Calculated properties

Calculations on InPd2La [Pmma] with DFT (r2SCAN) yield a small-sphere absorption in water over the 400–700 nm range of 18 μm²/μm³ and a small-sphere absorption in water over the 700–1350 nm range of 6.1 μm²/μm³. With hybrid DFT (HSE06), we obtain for PtBa3S2 [Immm] a calculated minimum direct band gap of 2.56 eV, a calculated band gap in the presence of spin-orbit coupling of 2.44 eV and a calculated direct band gap with SOC of 2.44 eV. With r2SCAN+rVV10, we obtain for C13H7Cl2N2O2 [P-1] a first-neighbor distance r(C–H) of 1.08 Å, a first-neighbor distance r(O–N) of 1.26 Å, a first-neighbor distance r(C–N) of 1.37 Å, a NN C–C separation of 1.38 Å and a first-neighbor distance r(C–Cl) of 1.73 Å. With r2SCAN+U, we obtain for BaHoFe4O7 [P1] a 2p orbital population per O atom (occupied states) of 5.2 and a DOS-weighted average of E − E_VBM over occupied O 2p states of -4.10 eV. Calculations on Nb3Ru [P4/mmm] with DFT (r2SCAN) yield a mean Nb Bader volume of 15.5 Å³ and a mean Ru Bader volume of 20.2 Å³. With DFT (r2SCAN), we obtain for Sn2Ba2Ge [C2/m] an interband ε2 at 3 eV of 14 and an interband ε2 at 5 eV of 6.1. Calculations on PaPbKS4 [Imma] with r2SCAN+rVV10 shifted to the HSE06 gap yield a RI (long-wavelength limit) of 2.35, a high-frequency dielectric constant of 5.50, a real part of the complex refractive index at 589 nm of 2.52, an optical anisotropy Δn in the long-wavelength limit of 0.165, a birefringence Δn at 589 nm of 0.209 and an absorption threshold for vertical transitions at α = 1 μm⁻¹ of 2.90 eV. Calculations on AuHgRbS2 [P2/c] with r2SCAN+rVV10 yield a VB1–VB2 splitting of 0.55 eV.